Simulation summary

| Formula | Space group | Case | Functional | Result | measured |
|---|---|---|---|---|---|
| hexagonal lanthanum nickel silicide La2NiSi3 | P-62m, #189 | - | PET-OMat-S (machine-learned potential) | lowest zone-center optical phonon frequency (negative if imaginary) 19.46 cm^-1 | - |
| β-FeSi2 | - | (010) biaxial strain, ε = -2% | DFT-HSE06 | largest Fe–ligand distance in the first coordination shell 2.396 Å; perpendicular strain ε⊥ along the (010) normal 1.079 % | - |
| HgTe | F-43m | - | DFT-r2SCAN | mass per unit volume 7.654 g/cm³; mean nearest-neighbour distance 2.849 Å; a-axis length 6.579 Å; min. NN distance for Hg 2.849 Å | density 8.17 g/cm³, a = 6.4 Å (zincblende (B3)) |
| monoclinic ordered SnTe0.2Se0.8 | C2/m, #12 | pressure: 3 GPa | PET-OMAD-S (machine-learned potential) | V/N 25.8 Å3/atom | - |